Simulation summary

| Crystal | Space group | System | Method | Remark | Formation energy [eV] |
|---|---|---|---|---|---|
| In2AsSb | P3m1, No. 156 | neutral Sb antisite on the As site, 36-atom cell, from the pure elements | MACE-MPA-0+D3(BJ) (machine-learned potential) | - | 0.24 |
| akimotoite (magnesium metasilicate) | R-3, No. 148 | neutral O-site vacancy, 40-atom cell, from the pure elements | SevenNet-0 (machine-learned potential) | - | 7.38 |
| Sn3SiGe4 | Cm | neutral Sn vacancy (site 3 of 3), 32-atom cell, from the pure elements | PBE | - | 1.44 |
| SnS2 | - | neutral S-on-Sn antisite in a sheet, 36-atom cell, Sn-rich | PBEsol | - | 3.34 |
| molybdenum tantalum telluride (MoTaTe4) | P-6m2, No. 187 | neutral Te self-interstitial, 24-atom cell, from the pure elements | r²SCAN+rVV10 | doubtful: it includes the strain energy of another functional's geometry | 3.11 |
| Hg2Zn2S3Se | P3m1, No. 156 | neutral Zn-site vacancy (site 2 of 2), 32-atom cell, from the pure elements | PBEsol | doubtful | 3.18 |
| Ge5Si | P3m1, No. 156 | neutral Ge antisite on the Si site, 24-atom cell, Ge-rich | vdW-DF | doubtful: it includes the strain energy of another functional's geometry | 0.62 |
| Pt2Se3Te | - | neutral Te antisite on the Se site (site 1 of 3) in a sheet, 24-atom cell, from the pure elements | PBE | - | 0.03 |
| indium gallium aluminum oxide (In2GaAlO6) | R3, No. 146 | neutral Ga antisite on the Al site, 40-atom cell, from the pure elements | PET-OMat-S (machine-learned potential) | - | 2.89 |
| indium gallium nitride (In3GaN4) | Pm, No. 6 | neutral Ga-site vacancy, 32-atom cell, from the pure elements | MACE-MPA-0 (machine-learned potential) | - | 5.27 |
| half-Heusler ScNiSb | F-43m, No. 216 | neutral Ni-site vacancy, 24-atom cell, from the pure elements | LDA | doubtful: it includes the strain energy of another functional's geometry | 1.29 |
| scandium tantalum boride (ScTaB4) | Pmmm, No. 47 | neutral H interstitial, 24-atom cell, from the pure elements | PBEsol | - | 1.30 |
| layered α-lithium aluminate | - | neutral Al-site vacancy, 64-atom cell, from the pure elements | RPBE | doubtful: it includes the strain energy of another functional's geometry | 11.03 |
| Ga3Sb2As | Imm2, No. 44 | neutral F interstitial, 30-atom cell, from the pure elements | PBEsol | - | -2.04 |
| In2Si2O7 | C2/m | neutral O vacancy (site 1 of 3), 33-atom cell, from the pure elements | SevenNet-l3i5+D3(BJ) (machine-learned potential) | - | 5.18 |
| TaSTe | I-4m2, No. 119 | neutral S-site vacancy, 24-atom cell, from the pure elements | LDA | doubtful: it includes the strain energy of another functional's geometry | 4.42 |
| rocksalt titanium nitride | - | neutral Ti-site vacancy, 32-atom cell, Ti-rich | PBE | doubtful: it includes the strain energy of another functional's geometry | 3.16 |
| Si4C3Ge | P-43m | neutral C vacancy, 64-atom cell, from the pure elements | r²SCAN | - | -0.10 |
| TaNb2VO10 | P-4 | neutral V-on-Nb antisite, 28-atom cell, from the pure elements | AM05 | doubtful: it includes the strain energy of another functional's geometry | 1.81 |
| hafnium titanium oxide (Hf3TiO8) | Fmm2, No. 42 | neutral Ti self-interstitial, 24-atom cell, from the pure elements | MACE-MPA-0 (machine-learned potential) | - | 1.89 |
| Sb2SeTe2 | P1 | neutral Te-on-Sb antisite (site 1 of 4), 30-atom cell, from the pure elements | r²SCAN | doubtful: it includes the strain energy of another functional's geometry | 1.17 |
| FeB-type titanium monosilicide | - | neutral Ti-site vacancy, 32-atom cell, Ti-rich | MACE-MPA-0 (machine-learned potential) | - | 3.01 |
| GeSi7 | R3, No. 146 | neutral Si antisite on the Ge site, 32-atom cell, Ge-rich | PET-OMAD-S (machine-learned potential) | - | -0.17 |
| KLi2PS4 | I-42m | neutral S-on-P antisite, 32-atom cell, from the pure elements | optB86b-vdW | doubtful: it includes the strain energy of another functional's geometry | 3.27 |